First-principles data

rutile TiO2 [P42/mnm], vacancy of O next to a vacancy of Ti, charge -1, spin 1/2, about C1 symmetry, nucleus: O with 3 Ti at 1.93 to 2.00 Å, 2.65 Å from the atom with the most spin by r2SCAN on HSE06 geometries (remark: this charge is never the stable one; in a test radical the isotropic part was over 25% off the all-electron value) => ¹⁷O A_iso -6.01 MHz, ¹⁷O anisotropic hfi parameter (A∥ − a)/2 -4.41 MHz
gas-phase DEA reaction AsH2 + e⁻ → AsH + H⁻ by ωB97M-V//ωB97X-D3(BJ) (remark: not checked against measurements) => thermodynamic energy threshold E_thr at 0 K 2.17 eV
gas-phase dissociative electron attachment e⁻ + SiH2(vinyl) → SiH(vinyl) + H⁻ by ωB97M-V//ωB97X-D3(BJ) (remark: not checked against measurements) => thermodynamic energy threshold E_thr at 0 K 1.94 eV
the gas-phase reaction AlH3(NMe3) + NH3 → AlH2(NH2)(NMe3) + H2 by transition-state theory on ωB97M(2)//PBE0-D3(BJ) (remark: not checked against measurements; the barrier from the reactants' complex may be much higher) => base-10 logarithm of the per-molecule reaction rate in s⁻¹ at 200 °C and p(co-reactant) = 100 Pa -6.0, base-10 logarithm of the per-molecule reaction rate in s⁻¹ at 300 °C and p(co-reactant) = 100 Pa -4.5, base-10 logarithm of the per-molecule reaction rate in s⁻¹ at 400 °C and p(co-reactant) = 100 Pa -3.3
a-HfO2 (6.7 OH/nm²), reaction OH* + imidazole → N2C3H3* + H2O, 1.19 nm² periodic slab model by HSE06-D3(BJ)//r2SCAN+rVV10 (remark: not checked against measurements; one patch of a glass that a learned potential made; other bonds change too) => reaction energy from the separated reactants to the separated products 0.92 eV, E_des of the gaseous product 1.89 eV
sulfur vacancy near the interface between hexagonal BN and monolayer MoS2, 1.5 Å into the monolayer MoS2 from interface 1, total charge 0, reaction: the S vacancy + H2 → 2 H on its cations by HSE06+D3(BJ) + transition-state theory with a kT/h prefactor (remark: one path at one site in one model; may include a change elsewhere in the stack; a lower spin state wasn't relaxed; not checked against measurements) => log10 kf (kf in s⁻¹, ZPE-corrected) at 125 °C 9.9, log10 kf (kf in s⁻¹, ZPE-corrected) at 400 °C 11.4, log10 of the backward rate constant in s⁻¹, including ZPE correction, at 125 °C -0.7, log10 of the backward rate constant in s⁻¹, including ZPE correction, at 400 °C 5.1
InGaZnO4 in a low-density amorphous state at 5.53 g/cm³, In atom (bonded to 5 O; to 6 O without the defect; 2.50 Å from the defect) at an O vacancy (charge +2; the missing O was bonded to 2 In and 1 Ga; nearest metals In at 2.4 Å, In at 2.5 Å, Ga at 2.9 Å, Ga at 3.0 Å and Zn at 3.1 Å) by LAK on r2SCAN geometries (remark: such values missed their lab check, which had only other elements; a learned potential made the glass) => ¹¹⁵In quadrupole coupling C_Q (eQV_zz/h) 360 MHz
Mg and Ti co-doped wurtzite GaN (8.33% and 8.33% of cation sites, respectively), fully relaxed, single Ga40Mg4Ti4N48 SQS by DFT (PBEsol) (remark: not checked against measurements) => static dielectric tensor component ε11 = ε22 at constant strain (3 ∥ c) 10.86, static dielectric constant parallel to c at constant strain, ε∥^S 12.70
proton bound to O at the 180° domain wall on (11-20) in R3c LiNbO3, Y-type wall, q = +1, defect at (0.25, 0.625, 0.875) in the rhombohedral cell of the paraelectric parent, 82 Å² of wall per defect by HSE06 on r2SCAN+rVV10 geometries (remark: not checked against measurements; the defect changes its form as the wall passes; uncorrected for its images' field, which can attract the wall) => defect binding energy at the domain wall, where positive values favour binding 0.056 eV, absolute energy difference between the two domains 0.014 eV
dissociative ionization of gaseous GeF4(PH3) into GeF3(PH3) + F⁺ + 2 e⁻ by electron impact by B2GP-PLYP-D3(BJ)//ωB97X-D3(BJ) (remark: not checked against measurements) => thermodynamic energy threshold E_thr at 0 K 22.47 eV
bare RuAl(110), Si atom (in ClSi; bonded to Cl, and to 2 Ru of the surface) of reacted SiH2Cl2 (split into ClSi (on Ru), 2 × H (on Ru) and Cl (on Al and Ru)), coverage 1.00 per nm² by RPBE ΔSCF on r2SCAN+rVV10 geometries (remark: not checked against measurements; other products may be lower) => Si 2p3/2 XPS chemical shift vs. Si bonded to 2 H and 2 Cl in SiH2Cl2 vapor with the adsorbate-free surface's work function added -4.32 eV
gaseous GeBr2I⁻, singlet, anion of: dibromoiodogermyl radical by ωB97X-D3(BJ) => Ge–Br interatomic distance (central atom to ligand) 2.439 Å, distance between the germanium and iodine atoms 2.649 Å, angle subtended at Ge by two Br atoms 97 °, smallest angle subtended at germanium by its bromine and iodine neighbours 97 °, maximum Br-Ge-I angle 98 °
amorphous gallium zinc oxide with an atomic Ga:Zn ratio of 2:1, Zn atom (bonded to 3 O; 3.57 Å from the defect) at interstitial H (charge +1; as a hydroxyl; nearest metals Ga at 2.4 Å, Ga at 2.5 Å, Zn at 2.8 Å, Zn at 2.9 Å and Zn at 3.3 Å) by r2SCAN meta-GGA (remark: such values missed their lab check; a learned potential made the glass; includes a lasting rearrangement of the glass) => ⁶⁷Zn NMR quadrupolar coupling parameter C_Q 59.0 MHz, asymmetry parameter η of the electric field gradient tensor 0.19
hydroxyl-terminated α-Al2O3(0001), 15.3 bridging OH per nm², reaction O-H* + (O)2AlEt* → (O)3Al* + C2H6 (later ligand exchange; following O-H* + AlEt3 → O-AlEt2* + C2H6 and then O-H* + O-AlEt2* → (O)2AlEt* + C2H6; the grafted Al is bonded to one Al, two O and one OH of the surface), 1.37 nm² simulation cell by ωB97M-V//r2SCAN+rVV10 (remark: r2SCAN+rVV10 missed its lab check on barriers) => activation barrier 2.12 eV
TS1 for W-O cleavage of WO2(OH)-OWO2OH (WO3 cluster model) by aqueous Cl⁻, 3 further explicit waters, etchant at 1 mol/L, a path on which the metal first binds the new group; at this point: W-Cl forms by ωB97M-V/SMD//B3LYP-D4 => WBI(W–O_leaving) 0.85, IAO partial charge of the central W 2.10 e, partial charge on the leaving oxygen from intrinsic atomic orbital analysis -0.83 e, WBI(W–Cl, forming) 0.10
ligand loss from Al(CH3CH(CH2)CH3)2* to give Al(CH3CH(CH2)CH3)* and CH3CH(CH2)CH3* on aluminum/iridium-terminated IrAl(110) by rev-vdW-DF2 (remark: this method puts whole depositions too far uphill) => reaction energy relative to isolated adsorbed species, without coadsorbate interactions -0.29 eV
clean TiN(100), pyridine adsorbed, 1.16 nm² periodic slab model by rev-vdW-DF2//r2SCAN+rVV10 (remark: not checked against measurements) => molecular ΔE_ads (negative for binding) -0.94 eV
Si-Si bond scission (Si cluster model: Si(SiH3)F2-SiH3, etchant: aqueous HO2⁻, O-O bond unbroken), extra explicit waters: 3, etchant: 1 M, mechanism: associative by DLPNO-CCSD(T)/CBS//B3LYP-D4 plus ωB97M-V/SMD solvation (remark: this method missed its lab check; no saddle was found, so a constrained structure stands in for it) => free energy of the Si–O bond-forming transition state TS1 relative to the isolated reactants at 25 °C 21.9 kJ/mol
Si4O5N2 in the amorphous state, one Ar atom, at one supercell's bottleneck, ringed by 7 Si, 3 N and 4 O atoms and centred 2.16 Å from the nearest atom of the empty host, with a closest Ar–O contact of 2.50 Å by PBE0-D3(BJ) on r2SCAN+rVV10 geometries (remark: not checked against measurements; a learned potential made the glass) => activation energy of permeability (peak of the lowest-barrier path across the glass, gas-phase reference) 2.55 eV, overall diffusion barrier along the optimal minimum-energy path (MEP) through the glass, referenced to the lowest-energy site 2.51 eV
CH3CH2CH3(ads) → CH3CH2CH2(ads) + H(ads) on hexagonal MoSi2(10-11) (Si termination) by harmonic transition-state theory on RPBE//rev-vdW-DF2 => log10 of the reverse reaction rate per site in s⁻¹ at unit coverages and 300 °C -1.9, log10 of the fraction of gas-phase collisions with the surface that lead to reaction at 300 °C -19.5
Cu3Au-type ZrIr3, r2SCAN-relaxed structure by HSE06 + Boltzmann transport with a constant mean free path (remark: the same calculation in r2SCAN missed its lab check) => ordinary RH at 295 K (low-field limit, negative if electron-like) 2.32 ×10⁻¹⁰ m³/C
bcc Mo(110) with one adsorbed Mo atom per cell, in-plane cell area 112 Å² by r2SCAN + Boltzmann transport (remark: this method missed its lab check) => drift-momentum loss fraction 1 − p on electron scattering (specular = 0) 0.432, one surface's contribution to (ρ − ρ0)d in a thick film, averaged over all current directions 4.56 μΩ cm nm, Δρ·d per surface, thick-film limit, I ∥ [001] 5.41 μΩ cm nm, Δρ·d per surface, thick-film limit, I ∥ [1-10] 3.70 μΩ cm nm, cross section for diffuse scattering per defect 36.7 Å², surface-defect resistivity increase times thickness, referred to the clean surface, per 1 nm⁻² of defects 3.86 μΩ cm nm
(010)-oriented 180° domain boundary in polar orthorhombic Hf0.5Zr0.5O2, space group Pca2_1, with the tetragonal pattern kept and the polar layers shifted by half a cell, cations ordered in planes that alternate along c, at -1% biaxial strain across the polar axis by r2SCAN meta-GGA (remark: not checked against measurements) => σDW 342.8 mJ/m², barrier for the whole wall to move one step, with oxygen staying in its cation tetrahedron 92.2 mJ/m², polarization jump across the domain wall, O kept within its cation tetrahedron 110.7 μC/cm²
β-Si3N4, silicon-site palladium (Pd_Si) by r2SCAN meta-GGA => Bader charge of the Pd atom in charge state +2 1.17 e, Bader charge of the Pd atom in charge state +1 1.12 e, Bader charge of the Pd atom in charge state -3 0.28 e, Bader charge of the Pd atom in charge state -4 -0.14 e
reaction Al(CH3)2Cl* + CuI* → Al(CH3)2ClI* + Cu* on the Al-terminated θ-CuAl2(001) surface by rev-vdW-DF2 (remark: this method missed its lab check; only an estimate, as no saddle converged) => activation energy Ea (reference: reactants adsorbed separately) 0.65 eV
diamond (C), palladium on a lattice site (Pd_C), charge state +1, 1 unpaired electron, free-carrier scattering neglected by r2SCAN + T-matrix and Boltzmann transport (remark: this method missed its lab check on dopants that give free carriers; leaves out scattering by the defect's spin or reorientation; rough, as its spin state depends on the k-points) => lattice thermal conductivity at room temperature for a defect concentration of 1 × 10¹⁷ cm⁻³ 2310 W/(m K), phononic thermal conductivity at room temperature with 1 × 10¹⁸ defects per cubic centimeter 2120 W/(m K), phonon thermal conductivity at room temperature and a defect density of 1 × 10¹⁹ cm⁻³ 1350 W/(m K), phonon thermal conductivity at room temperature and a defect density of 1 × 10²⁰ cm⁻³ 404 W/(m K)
CH2CH(a) → C2H2(a) + H(a) on the Co(0001) facet by harmonic transition-state theory on r2SCAN+rVV10//rev-vdW-DF2 (remark: the same calculation in rev-vdW-DF2 missed its lab check on barriers) => lg(k_fwd/s⁻¹) at 200 °C 12.9, lg(k_fwd/s⁻¹) at 300 °C 12.8, lg(k_fwd/s⁻¹) at 400 °C 12.8, log10 of the reverse reaction rate per site in s⁻¹ at unit coverages and 300 °C 4.1
gaseous Zn(OH)(acac)⁺, doublet, cation of: (acetylacetonato)(hydroxo)zinc by ωB97X-D3(BJ) => shortest center-to-ligand Zn-O distance 1.763 Å, longest centre–ligand distance r_max(Zn–O) 2.010 Å, minimum bond angle θ(O–Zn–O) 89 °, θ_max(O–Zn–O) 144 °
Ca and Ti co-doped wurtzite AlN (16.7% and 16.7% of cation sites, respectively), (0001) film, +1% biaxial strain, one Al32Ca8Ti8N48 SQS by r2SCAN+rVV10 => mean Z* of N normal to the c axis -2.71 e, mean transverse (Born) effective charge Z*T of N for displacement and polarization along c -2.84 e
unsupported (0001) nanosheet of 4 cation layers taken from the wurtzite polymorph of ZnO (P6_3mc), adsorption of OH⁻ at the positive polar face and H⁺ at the opposite face, each at an areal density of 2 per 36 Å², 2×2 cell by one-shot HSE06 on r2SCAN+rVV10 orbitals and geometries (remark: not checked against measurements; sensitive to the arrangement of H; the k-mesh can miss a band edge) => ionisation energy of the positively polarised face 5.30 eV, ionization energy (IE) at the face with negative polarization charge 6.04 eV, Eea (positively polarised face) 2.39 eV, electron affinity (EA) on the face with negative polarisation charge 3.13 eV, calculated band gap (counting any surface states) 2.91 eV
amorphous indium gallium oxide with an atomic In:Ga ratio of 1:2, In atom (neighbours O at 2.10, 2.16, 2.18, 2.21, 2.23 and 2.45 Å; nearest metal Ga at 3.18 Å; 4.3 Å from the defect) at an O vacancy (charge +1; the missing O was bonded to 1 In and 2 Ga; nearest metals Ga at 1.8 Å, Ga at 2.0 Å, In at 2.3 Å, In at 3.3 Å and Ga at 3.5 Å) by r2SCAN meta-GGA (remark: not checked against measurements; a learned potential made the glass; it may ionize in a larger cell; this method's Ga and In couplings were 30 to 70% too small in two measured radicals; the isotropic part lacks core polarization; this form is never the stable one in HSE06) => isotropic ¹¹⁵In HFCC 145 MHz, weakest principal hyperfine coupling to the indium-115 nucleus 143 MHz, principal hyperfine parameter Aii of ¹¹⁵In (second largest in magnitude) 143 MHz, ¹¹⁵In HFCC (largest-magnitude principal component) 149 MHz
product complex of the gas-phase silylation Mo((CH3)3CN)2(N(CH3)2)2 + Si2H6 → Mo((CH3)3CN)2(N(CH3)2)(SiH3) + SiH3N(CH3)2, S = 0 by PW6B95-D3(BJ)//ωB97X-D3(BJ) (remark: not checked against measurements) => enthalpy minus the summed enthalpies of the isolated reactants, all at 298 K -54.9 kJ/mol